A neutral vacancy on the Y sublattice (V_Y) (next to 2 Al and 4 S) in orthorhombic AlY4S3 in #65 (32-site supercell, all Δμ = 0 relative to the elemental phases) was studied in LDA (remark: doubtful: it includes the strain energy of another functional's geometry), where its E_form equals 3.0 eV.
Within PBEsol, a neutral interstitial B atom (B_i) in trigonal Al5Ag in #156 (aluminum-rich, 48 atoms/cell) is found to have an E_form of 1.0 eV.